DFT results

The band of the antisymmetric Si-C stretch of CH3 bonded to Si (mixed with the skeletal bend at Si bonded to two C, Cl and O; rock of CH3 bonded to Si; one mode per cell) at the reacting site after the step O-H* + SiMe3Cl → O-SiMe2Cl* + CH4 on α-cristobalite SiO2(101) with 4.9 single silanols per nm² (1.6 nm² cell) was studied in r2SCAN+rVV10 (remark: such values missed their lab check in r2SCAN+rVV10; the product may have lower forms), where its harmonic wavenumber equals 821 cm-1 and its harmonic wavenumber with D in place of H equals 740 cm-1.
Within r2SCAN+rVV10, a freestanding ZrO₂ membrane with (101) faces and 8 cation layers, derived from the centrosymmetric Pbcn polymorph (indexed on a 5.0 × 5.6 × 5.2 Å cell, with 3 H2O taken up on each face per 41 Å² cell) (remark: not checked against measurements; the Pbcn crystal isn't quite a minimum) is found to have a change from the bulk in the spacing between cation layers 1 and 2 (counted from the surface, mean of both faces) of -14.5 %, a change from the bulk in the spacing between cation layers 2 and 3 (counted from the surface, mean of both faces) of 10.9 %, a change from the bulk in the spacing between cation layers 3 and 4 (counted from the surface, mean of both faces) of -11.6 % and a change from the bulk in the spacing between cation layers 4 and 5 (counted from the surface, mean of both faces) of 10.4 %.
Within r2SCAN+rVV10, the band of the antisymmetric Ge-H stretch of GeH3 bonded to Si (mixed with the antisymmetric Ge-H stretch of GeH3 bonded to Ge; 2 modes per cell) at the reacting site after the step Ge2H6(g) → GeH3* + GeH3* (at neighbouring atoms of two dimers in one row (bare Si and bare Ge)) on otherwise H-covered Si(001)-2×1 (2.4 nm² cell) (remark: not checked against measurements; this method's intensities are noisy on Si and Ge, and weak ones by twofold or more; the product may have lower forms) is found to have an infrared intensity (per cell, field normal to the surface) of 0.5 km/mol.
Within GGA-PBEsol, polar Pca2₁ Hf₀.₅Zr₀.₅O₂ with cation-site fractions of 12.5% La and 12.5% Nb (stress-free, one quasi-random Hf12Zr12La4Nb4O64 cell) (remark: not checked against measurements) is found to have a lattice constant a of 5.294 Å, a lattice constant b of 5.101 Å and a lattice constant c of 5.128 Å.
InGaZnO4 (R3m) with Ce on 25% of the In sites (3.1×10²¹ cm⁻³) (crystal with Ga and Zn in separate layers, periodic array of neutral dopants, at the undoped r2SCAN lattice, no spin-orbit coupling) was studied in LAK on r2SCAN geometries (remark: not checked against measurements), where its calculated band gap of the undoped host equals 1.981 eV.
Within r2SCAN meta-GGA, the molecular N₂ interstitial defect in amorphous InZnO (In/Zn = 5/1) (at a site beside a void where it rests at charge 0 as an N2 molecule, with N bonded to no metal, and N bonded to In at 2.61 Å, Fermi level at the conduction band minimum, against N2 gas) (remark: a learned potential made the glass; not checked against measurements; without dispersion; one site in one model) is found to have a formation energy (charge 0) of 0.87 eV.
gaseous CrH (name: chromium monohydride) was studied in ωB97M-V//ωB97X-D3(BJ) (remark: a ground state's spin is unsure; spin-contaminated), where its change in the anion's energy on relaxing from the neutral's geometry equals -0.01 eV.
the gas-phase reaction GaMe2(OSiH3) → GaMe2 + OSiH3 was studied in ωB97M-V//PBE0-D3(BJ) (remark: not checked against measurements), where its bond dissociation enthalpy at 298 K equals 473.5 kJ/mol, its Gibbs energy of reaction at 298 K and 1 bar equals 427 kJ/mol, its Gibbs energy of reaction at 500 K and 1 bar equals 392 kJ/mol and its Gibbs energy of reaction at 700 K and 1 bar equals 358 kJ/mol.
Within HSE06 on r2SCAN+rVV10 geometries, polar orthorhombic (Pca21) Hf0.5Zr0.5O2 with Fe on 12.5% of the cation sites and compensating vacancies on 3.12% of the O sites (stress-free, one quasi-random Hf14Zr14Fe4O62 cell, uniform polarization reversal with oxygen crossing the cation planes, through Pbcm) (remark: not checked against measurements; includes an atom's hop to another site; an electronic state is unsure) is found to have a switching barrier of 155.6 meV per formula unit.
Within GGA-PBEsol, the band of the rock of CH3 bonded to C (mixed with the skeletal bend at N bonded to two C and Hf; skeletal bend at Hf bonded to Ge and three N; the 4th highest in wavenumber of 4 such; 2 modes per cell) at the reacting site after the step Ge-H* + Hf(NEtMe)4 → Ge-Hf(NEtMe)3* + HNEtMe on Ge(100)-(2×1), with one H on each dimer atom (1.3 nm² cell) (remark: the product may have lower forms) is found to have a harmonic wavenumber (intensity-weighted mean) of 432 cm-1.
the gas-phase reaction ZrCp2(NMe2)2 → ZrCp2(NMe2) + NMe2 was studied in a collision-limit estimate on ωB97M(2)//PBE0-D3(BJ) (remark: not checked against measurements), where its log10 of an upper bound on the high-pressure rate constant in s⁻¹ (200 °C) equals -12.0, its log10 of an upper bound on the high-pressure rate constant in s⁻¹ (300 °C) equals -6.5 and its log10 of an upper bound on the high-pressure rate constant in s⁻¹ (400 °C) equals -2.6.
Within RPBE//rev-vdW-DF2, the reaction BHF* → BF* + H* on Mo(321) (remark: not checked against measurements) is found to have a reaction energy (each species adsorbed separately) of -0.47 eV.
Within r2SCAN-D4//ωB97M-V, the gas-phase reaction GaH2(NEt2) → GaH2(NHEt) + C2H4 (remark: not checked against measurements) is found to have an activation enthalpy at 298 K (one step) of 287.0 kJ/mol.
Within r2SCAN+rVV10, single-layer MoSe₂ stacked on polar single-layer Ga₂Se₃ with the α-In₂Se₃ structure (2×2 on √3×√3 cells, rotated by 30°, the polar layer strained to fit, the polar layer's dipole towards MoSe2, which lies on its fourfold side) (remark: not checked against measurements) is found to have a valence band offset (MoSe2's edge minus the polar layer's) of -0.329 eV, a valence band edge of MoSe2 relative to the vacuum below the polar layer of -6.773 eV and a conduction band edge of MoSe2 relative to the vacuum below the polar layer of -5.189 eV.
the gas-phase dissociation GaMe(AsH3) → Ga(AsH3) + CH3 was studied in r2SCAN-D4//ωB97X-D3(BJ) (remark: not checked against measurements), where its bond dissociation energy at 0 K equals 2.33 eV.
Within r2SCAN with HSE06 band edges, Ag in an interstitial position (Agᵢ) in cubic indium sesquioxide (remark: a lower state may be missing) is found to have a lowest stable charge of 0.00 e.
Within ωB97X-D3(BJ), gaseous InMe(O2CH)⁺ (singlet, cation of: (formato)(methyl)indium) is found to have a zero-point energy of 1.645 eV.
Within HSE06 on r2SCAN geometries, an O atom (neighbours Zn at 1.96 Å (which has 4 O), In at 2.08 Å (4 O), In at 2.13 Å (5 O), In at 2.46 Å (5 O); 2.51 Å from the defect) at an O vacancy (charge +2; the missing O was bonded to 1 In, 1 Ga and 1 Zn; nearest metals Ga at 2.0 Å, Zn at 2.1 Å, In at 2.3 Å, Ga at 2.6 Å and Ga at 3.3 Å) in InGaZnO₄ in a low-density amorphous state at 5.53 g/cm³ (remark: such values missed their lab check; a learned potential made the glass; includes a lasting rearrangement of the glass) is found to have a quadrupole coupling C_Q of ¹⁷O of -3.92 MHz and a field-gradient asymmetry η of 0.40.
the aqueous oxidation of the Si-Si bond of Si(OH)3-SiH3 (a cluster model of silicon) by H2O2 with HCl (3 further explicit waters, etchant at 1 mol/L, its parts already together, multistep oxidation) was studied in B3LYP-D4/C-PCM (remark: this method missed its lab check), where its Gibbs energy rise at 25 °C (between the two points that set ωB97M-V's barrier) equals 71.2 kJ/mol.
AlI3 [P21/c] was studied in RPBE//rev-vdW-DF2 (remark: not checked against measurements), where its formation energy (from solid Al and I₂ gas) equals -0.69 eV/atom.
Within r2SCAN+rVV10, a shorted capacitor of polar (Pca21) Hf0.5Zr0.5O2 (001) between W(110) electrodes (8 cation planes thick, ordered alloy, bcc W strained to fit the film, abrupt single-domain model, polarization counted from cubic fluorite, with 1/2 O added for each outermost cation at its top interface, polarized toward the top interface, at the interface that the polarization points away from) (remark: not checked against measurements) is found to have a distance from the film's outermost cations to the electrode's first plane of 2.78 Å, a buckling of the electrode's first plane of 0.24 Å, a Bader charge of the nearer half of the electrode of 3.19 e/nm², a mean Bader charge of the film's outermost O of -1.26 e and a greatest height of the film's O beyond its outermost cations of 1.48 Å.
the gas-phase dissociative electron attachment e⁻ + InMe2(CF3) → InMe(CF3) + CH3⁻ was studied in r2SCAN-D4//ωB97X-D3(BJ) (remark: not checked against measurements), where its thermochemical threshold energy at 0 K equals 2.55 eV.
Within HSE06 hybrid DFT, a Cr dopant on a Si site (Cr_Si) in 4H-carborundum [P6₃mc, hexagonal] (4H polytype, charge -2, spin 2, on the quasi-cubic site of Si, about C3v symmetry, nucleus: Si with 4 C at 1.83 to 1.91 Å, 3.07 Å from the atom with the most spin, mean of 3 alike) is found to have a net spin on the atom (in its Voronoi cell) of 0.008 electrons, a net s spin on the atom (in its PAW sphere) of 0.002 electrons and a net p spin on the atom (in its PAW sphere) of 0.003 electrons.
Within r2SCAN+rVV10, Er-doped rocksalt GaN with 41.7% of the cation sites substituted (stress-free, one quasi-random Ga28Er20N48 cell) (remark: not checked against measurements) is found to have a lattice constant a of 4.569 Å.